crystal  space group  method  remark  highest zone-center phonon [cm-1]
Ca₂Na₄CS₂  P4/mmm  PBE  without LO-TO splitting  327